Simulation summary

With r²SCAN+rVV10, we obtain for Cu₂Rb₂SSe (space group Amm2) an energy offset between the first and second valence bands of 0.20 eV.

With r²SCAN+rVV10, we obtain for thorium tetrachloride (space group I4₁/amd) an electric field gradient V_zz at Th of 17.8 ×10²¹ V/m², an electric field gradient asymmetry η at the thorium nucleus of 0.00, a modulus of the thorium nuclear quadrupole coupling e²Qq/h of 1341 MHz, a highest zero-field quadrupole resonance frequency of the Th nuclei of 402 MHz, an electric field gradient V_zz at Cl of 5.50 ×10²¹ V/m² and an electric field gradient asymmetry η at the chlorine nucleus of 0.17.